Computed values

6H-perovskite Ba$_{3}$LuO$_{9}$Ru$_{2}$ by DFT-r2SCAN (remark: without LO-TO splitting) -> top optical phonon 785 cm⁻¹